{"compound": "YCoSb2", "space_group": "P4/nmm", "system": "neutral Y vacancy, 32-atom cell, from the pure elements", "method": "PBEsol", "remark": "doubtful", "formation energy E_f [eV]": 3.7}
{"compound": "SrPt₂Cd₄", "space_group": "#136", "system": "neutral antisite Sr on the Pt sublattice (SrPt), 28-atom cell, from the pure elements", "method": "r2SCAN+SOC", "remark": "doubtful: it includes the strain energy of another functional's geometry", "formation energy E_f [eV]": 2.3}
{"compound": "Sr₂Cu₃Se₂O₂", "space_group": "#139", "system": "neutral Cu self-interstitial (Cuᵢ), 36-atom cell, from the pure elements", "method": "PBEsol", "remark": "doubtful: a missing or small moment may come from starting with too little spin, or none", "formation energy E_f [eV]": 1.5}
{"compound": "Ir₆CoNi", "space_group": "#12", "system": "neutral Ir vacancy defect (VIr) (next to 1 Co, 8 Ir and 3 Ni), 32-atom cell, from the pure elements", "method": "r2SCAN+rVV10", "remark": "doubtful: it includes the strain energy of another functional's geometry", "formation energy E_f [eV]": 2.3}
{"compound": "Ti₃InN₂", "space_group": "#194", "system": "neutral N vacancy defect (VN), 48-atom cell, from the pure elements", "method": "PBEsol", "formation energy E_f [eV]": 3.8}
{"compound": "BaCaZn2Ga2", "space_group": "P-3m1", "system": "neutral Ba vacancy, 24-atom cell, from the pure elements", "method": "TPSS", "remark": "doubtful: it includes the strain energy of another functional's geometry", "formation energy E_f [eV]": 2.9}
{"compound": "Sr₂Ag₄Zn₃In", "space_group": "#115", "system": "neutral Zn vacancy defect (VZn) (4-fold site), 30-atom cell, from the pure elements", "method": "PBEsol", "remark": "doubtful: it relaxed to a cell whose proportions differ from the given one's by over 8%", "formation energy E_f [eV]": 0.8}
{"compound": "Zr₂Cu₂Si₂AsP", "space_group": "#99", "system": "neutral Cu self-interstitial (Cuᵢ), 32-atom cell, from the pure elements", "method": "PET-OMAD-S (machine-learned potential)", "formation energy E_f [eV]": 1.1}
{"compound": "Sn4S6SeTe", "space_group": "Cm", "system": "neutral Se-on-S antisite (site 1 of 4), 24-atom cell, from the pure elements", "method": "PET-OMAD-S+D3(BJ) (machine-learned potential)", "formation energy E_f [eV]": 0.3}
{"compound": "NbWMo2Se8", "space_group": "Imm2", "system": "neutral Se vacancy (site 3 of 4), 24-atom cell, from the pure elements", "method": "PET-MAD-S 1.6 (machine-learned potential)", "remark": "doubtful: it includes the strain energy of another functional's geometry", "formation energy E_f [eV]": 3.0}
{"compound": "LaBi₂O₄I", "space_group": "#123", "system": "neutral antisite I on the Bi sublattice (IBi), 32-atom cell, from the pure elements", "method": "HSE06", "remark": "doubtful: it includes the strain energy of another functional's geometry", "formation energy E_f [eV]": 3.5}
{"compound": "Sr₂ScTiO₆", "space_group": "#12", "system": "neutral O vacancy defect (VO) (4-fold site), 30-atom cell, from the pure elements", "method": "MACE-MPA-0 (machine-learned potential)", "formation energy E_f [eV]": -0.5}
{"compound": "TaMo₃Se₆Te₂", "space_group": "#1", "system": "neutral Mo vacancy defect (VMo) (site 3 of 3), 24-atom cell, from the pure elements", "method": "rVV10", "formation energy E_f [eV]": 3.5}
{"compound": "Ti₃TaC₂", "space_group": "#166", "system": "neutral Xe at an interstitial site (Xeᵢ), 24-atom cell, from the pure elements", "method": "TPSS", "remark": "doubtful: it includes the strain energy of another functional's geometry", "formation energy E_f [eV]": 9.1}
{"compound": "Y₆ScGaN₈", "space_group": "#10", "system": "neutral N vacancy defect (VN) (site 1 of 4), 32-atom cell, from the pure elements", "method": "HSE06", "remark": "doubtful: it includes the strain energy of another functional's geometry", "formation energy E_f [eV]": 2.9}
{"compound": "BeZnTe₂", "space_group": "#115", "system": "neutral Be vacancy defect (VBe), 32-atom cell, from the pure elements", "method": "HSE06", "remark": "doubtful: it includes the strain energy of another functional's geometry", "formation energy E_f [eV]": 2.8}